crystal & space group & functional & result \\
\hline
Pm2TbYN4 & P2/m & DFT (r2SCAN) & heat of formation -1.80 eV/atom \\
lithium orthotantalate & I4/mmm, No. 139 & DFT (r2SCAN) & bulk-to-shear modulus ratio 1.12; speed of sound (longitudinal) 6.50 km s⁻¹; shear wave velocity 4.15 km s⁻¹; average speed of sound 4.56 km s⁻¹; Debye temperature 655 K; minimum phonon thermal conductivity 1.9 W/m-K \\
calcium magnesium tin chloride Ca$_2$MgSnCl$_8$ & P2/m, No. 10 & r2SCAN+rVV10 shifted to the HSE06 gap & direct absorption onset at α = 1 μm⁻¹ 4.45 eV; calculated absorption onset energy minus bandgap 0.38 eV; direct absorption onset at α = 10 μm⁻¹ 4.63 eV; α$_{dir}$(589 nm) 0.00 per μm; maximum theoretical PV efficiency for a 0.5-micrometer-thick absorber (direct absorption only) 0.0 % \\
francium gold protactinium telluride FrAuPaTe$_3$ & Cmcm, No. 63 & r2SCAN+rVV10 & average electron effective mass 7.60 mₑ \\
In-Sn-Bi compound In$_4$Sn$_4$Bi$_3$ & P-1, No. 2 & r2SCAN+rVV10 & n(Sn 5p) per atom summed over filled states 2.4; centre of gravity of the occupied Sn 5p states with respect to the Fermi energy -3.05 eV; n(Bi 6s) per atom summed over filled states 1.8; centre of gravity of the occupied Bi 6s states with respect to the Fermi energy -10.88 eV; n(Bi 6p) per atom summed over filled states 3.1; centre of gravity of the occupied Bi 6p states with respect to the Fermi energy -2.91 eV \\
magnesium cadmium zinc oxide Mg$_6$CdZnO$_8$ & P4/mmm, No. 123 & DFT (r2SCAN) & bulk-to-shear modulus ratio 1.57; speed of sound (longitudinal) 8.07 km s⁻¹; shear wave velocity 4.74 km s⁻¹; average speed of sound 5.26 km s⁻¹; Debye temperature 726 K; minimum phonon thermal conductivity 2.1 W/m-K \\
indium neptunium oxide In$_2$NpO$_6$ & P4$_2$/mnm, No. 136 & r2SCAN+U & V/N 13.4 Å³/atom \\
Rh$_2$GeAs & Pmc2$_1$, No. 26 & DFT (r2SCAN) & color coordinate L* 77; CIELAB a* -2; yellowness (b*) 4; chroma in the CIE L*a*b* colour space 4 \\
MoO$_2$(TeO$_3$) & Cc, No. 9 & DFT (r2SCAN) & electron effective mass m$_e$* along the c direction 1.7 mₑ; m$_e$* along b 2.0 mₑ; conduction-band effective mass along the bc-plane normal 47 mₑ \\
magnesium chromium selenide Mg$_5$CrSe$_6$ & C2/m, No. 12 & r2SCAN shifted to the HSE06 gap & long-wavelength limit of the optical refractive index n$_∞$ 2.40; ion-clamped dielectric constant 5.77; real part of the complex refractive index at 589 nm 2.39; Δn (long-wavelength limit) 0.017; birefringence at a wavelength of 589 nm 0.237; direct absorption onset at α = 1 μm⁻¹ 1.80 eV \\
Ti$_2$Fe$_2$Pt$_2$GaAl & P-4m2, No. 115 & DFT (r2SCAN) & partial DOS of Ti 3d states at E$_F$ per eV and Ti atom 0.37; partial DOS of Fe 3d states at E$_F$ per eV and Fe atom 0.50; partial DOS of Pt 5d states at E$_F$ per eV and Pt atom 0.15; partial DOS of Ga 4s states at E$_F$ per eV and Ga atom 0.021; partial DOS of Ga 4p states at E$_F$ per eV and Ga atom 0.14; partial DOS of Al 3p states at E$_F$ per eV and Al atom 0.15 \\
lanthanum palladium copper silicide LaPdCuSi$_2$ & I-4m2, No. 119 & DFT (r2SCAN) & electronic density of states at the Fermi level N(E$_F$) 0.36 per eV per atom \\